DFT results

The recoil ejection of Si(OH)2 from the surface of bare low-quartz SiO$_2$(0001), reconstructed with surface siloxane bridges, plus 4.9 added HF per nm² (E$_{recoil}$ = 19.47 eV applied to Si(OH)$_2$ as a whole along the outward surface normal, 2 Si-O surface bonds, Si 1.32 Å below the topmost atom, 1.44 nm² cell, 0 K, single trajectory, desorbing fragment = kicked atoms and any ligands dragged along, minus those lost) was studied in r²SCAN molecular dynamics, where its magnetic moment within the departing fragment's atomic spheres (at 110.17 fs) equals 0.00 μB, its magnetic moment within the departing fragment's atomic spheres (at 140.72 fs) equals 0.00 μB and its magnetic moment within the departing fragment's atomic spheres (at 176.39 fs) equals 0.00 μB.
The recoil ejection of HfCl from the surface of amorphous HfO$_2$ slab, bare before O was replaced by 2 Cl at 0.8 per nm² (collective outward surface-normal recoil of 20.46 eV on HfCl with its co-shared ligands, 5 Hf-O and 1 Cl-Hf substrate bonds, Hf 1.50 Å below the highest atom, 1.19 nm² cell, 0 K, one trajectory, ejecta = kicked atoms and ligands that came along, less those that separated) was studied in r²SCAN molecular dynamics (remark: a learned potential made the glass), where its magnetic moment within the departing fragment's atomic spheres (at 110.76 fs) equals 0.00 μB, its magnetic moment within the departing fragment's atomic spheres (at 137.45 fs) equals 0.00 μB, its magnetic moment within the departing fragment's atomic spheres (at 163.75 fs) equals 0.00 μB, its magnetic moment within the departing fragment's atomic spheres (at 194.62 fs) equals 0.00 μB, its magnetic moment within the departing fragment's atomic spheres (at 231.51 fs) equals 0.00 μB and its magnetic moment within the departing fragment's atomic spheres (at 273.51 fs) equals 0.00 μB.